Crystal & Symmetry & System & Theory & D(E) averaged from about 0.4 eV below to about 0.4 eV above E$_F$ [states/eV per atom] \\
\hline
CaCuO2 & P4/mmm & - & r²SCAN+D3(BJ)+SOC & 0.172 \\
HfZrTiN3 & P2/m & neutral Zr-on-Ti antisite (site 2 of 2), 24-atom cell & r2SCAN & 0.332 \\